Task: estimate the HISS+SOC result for the (101) surface of Ru2ZnAl3 in P4/mmm (5.8 Å film).
Answer: calculated band gap 0.0 eV

Task: estimate the TASK result for SnPb2CdTe4 in P2/m, monoclinic.
Answer: calculated band gap 0.0 eV

Task: estimate the HISS result for the (101) surface of TaRh2 in I41/amd (7.6 Å film).
Answer: calculated band gap 0.0 eV

Task: estimate the r2SCAN+SOC result for the (11-20) surface of WMo2Ru3 in P-6m2 (8.2 Å film).
Answer: calculated band gap 0.0 eV

Task: estimate the HSE result for the Mn4CuS8(001) surface in F-43m, cubic (thickness t = 4.6 Å) (remark: not the ground state).
Answer: calculated band gap 0.0 eV

Task: estimate the GGA-PBEsol result for the (10-10) surface of La3Rh2NiSn3 in P-62m (19.4 Å film).
Answer: calculated band gap 0.0 eV

Task: estimate the SOGGA result for the MgGaNO(100) surface in Pca2_1, orthorhombic (thickness t = 8.4 Å).
Answer: calculated band gap 1.6 eV

Q: What does HSE06@PBE give for a sheet of Sn2PtS6 in C2/m (2 layers)?
A: The calculated band gap is 2.3 eV.

Q: What does HSE give for a (010) film of Au4CuGa (about 11 Å thick ({001} on the underlying tetragonal axes), with Pt for the outermost Au)?
A: The calculated band gap is 0.0 eV.

Q: What does HSE03 give for the (11-20) surface of Zr2TiVN4 in R3m (4.6 Å film)?
A: The calculated band gap is 0.0 eV.

Task: estimate the GW (G₀W₀@r2SCAN) result for ZnGeWO6 in P-31c, trigonal.
Answer: calculated band gap 3.8 eV

As measured, Po (Pm-3m) has a band gap of 0 eV (metallic, no gap).
Q: What does WC give for simple cubic polonium?
A: The calculated band gap is 0.0 eV.